pristine Ru(0001), reaction RuO4 → RuO4* (between the inhibitors) at a full inhibitor layer of butanoic acid (bound by nPrCOOH → C4H7O2* + ½ H2; 6.3 per nm²), 1.57 nm² cell | rev-vdW-DF2//r2SCAN+rVV10 (remark: not checked against measurements; the inhibitors move aside, over an unknown barrier; the top may be a constrained point on the way into the layer) | apparent barrier (transition state vs. separated reactants): 1.91 eV
clean TiN(100), reaction Mo(CO)6 → Mo(CO)5* + CO* at a full inhibitor layer of benzotriazole (bound by benzotriazole → C6H4N3* + ½ H2; 5.0 per nm²), 1.78 nm² cell | rev-vdW-DF2//r2SCAN+rVV10 (remark: not checked against measurements; from a constrained structure, not a true saddle) | apparent barrier (transition state vs. separated reactants): 7.55 eV | ETS − EIS, with the adsorbed state as initial state (IS): 7.86 eV | ΔE‡ shift of the TS level by the inhibitor (inhibited − uninhibited, best site on each): 8.12 eV
Si(100)-(2×1) surface with one NH2 and one H per dimer and all NH2 groups aligned on one side of the row, reaction N-H* + MoCl5 → N-MoCl4* + HCl at a full inhibitor layer of butanethiol (bound by BuSH + NH2* → C4H9S* + NH3; 3.4 per nm²), less one molecule per cell,, 1.18 nm² cell | optB88-vdW//r2SCAN+rVV10 (remark: not checked against measurements; from a constrained structure, not a true saddle; the products lie above the transition state) | apparent barrier (transition state vs. separated reactants): -0.45 eV | ΔE‡ shift of the TS level by the inhibitor (inhibited − uninhibited, best site on each): 0.82 eV
bare Cu(110), reaction Ru(tmm)(CO)3 → C7H5O3Ru* + H* (by C-H scission; Ru(tmm)(CO)3 = tricarbonyl(trimethylenemethane)ruthenium), 1.08 nm² cell | r2SCAN+rVV10 (remark: this method missed its lab check on barriers; a higher saddle may lie on the way) | apparent barrier (transition state vs. separated reactants): -1.75 eV